Formula & System & Functional & Remark & Shortest Al–Ru bond length [Å] & Length of the longest aluminum–ruthenium bond [Å] & Interatomic distance between bonded Al atoms [Å] & Distance from surface Al to the bonded N atom of the adsorbate [Å] \\
\hline
clean RuAl(110) surface & surface Al atom (bonded to 6 Ru and Al, and to N of the adsorbate; level with the adsorbate-free surface's top heavy atom) beside reacted NF3 (split into N (on Al and Ru) and 3 × F (on Al and Ru)), at a coverage of 1.00/nm² & r2SCAN+rVV10 & other products may be lower & 2.54 & 2.71 & 2.84 & 2.04 \\